Within HSE06, an interstitial Cu atom (Cuᵢ) in tetragonal AlGaSb₂ (space group #115) (an ordered alloy) is found to have a nearest-neighbour Cu–Ga distance, charge state +1 of 2.59 Å.